Crystal  Symmetry  Case  Method  Remark  Result
m-ZrO$_2$  -  defect pair of a Ga substitutional on Zr and a N substitutional on O, charge -1, spin 1/2, on the O site with 3 Zr at a mean 2.09 Å, about C1 symmetry, nucleus: Zr with 6 O at 2.04 to 2.27 Å and 1 N at 2.20 Å, 2.2 Å from the atom with the most spin  HSE06  this charge is never the stable one  quadrupolar coupling constant of ⁹¹Zr -21.5 MHz; asymmetry parameter of the electric-field-gradient (EFG) tensor 0.67; atomic spin population (Voronoi partitioning) -0.001 electrons; s-orbital spin population in the atom's PAW sphere -0.003 electrons; d contribution to the site's PAW-sphere spin magnetisation -0.004 electrons; f-orbital spin population in the atom's PAW sphere 0.001 electrons
2H-AlN  -  defect pair of a S substitutional on N and a Zr substitutional on Al, charge 0, spin 1, about C3v symmetry, nucleus: Zr with 4 N at 2.12 to 2.46 Å and 1 S at 2.43 Å, part of the defect and with the most spin  PBEsol on HSE06 geometries  not checked against measurements  quadrupolar coupling constant of ⁹¹Zr -8.35 MHz
zircon-type ZrSiO$_4$  -  defect pair of a N substitutional on O and a vacancy on the O sublattice, charge +2, spin 1/2, about Cs symmetry, nucleus: Zr with 6 O at 2.05 to 2.33 Å and 1 N at 2.23 Å, 2.23 Å from the atom with the most spin  r2SCAN on HSE06 geometries  -  quadrupolar coupling constant of ⁹¹Zr -56.1 MHz; atomic spin population (Voronoi partitioning) -0.010 electrons
HfZrO4  Pc  Al on Hf's site next to Ti on Hf's site, polar orthorhombic phase, Hf and Zr in alternate (001) planes, charge 0, spin 1/2, about C1 symmetry, nucleus: Zr with 7 O at 2.05 to 2.34 Å, 3.57 Å from the atom with the most spin  PBEsol on HSE06 geometries  a lower, rearranged state exists  quadrupolar coupling constant of ⁹¹Zr -27.6 MHz; atomic spin population (Voronoi partitioning) 0.000 electrons